First-principles data

Ga3AlP2Sb2 in Cmm2, orthorhombic
functional: HSE
calculated electronic band gap: 0.95 eV

CsRbCaCl4 in I4mm
functional: r2SCANh+SOC
calculated electronic band gap: 6.35 eV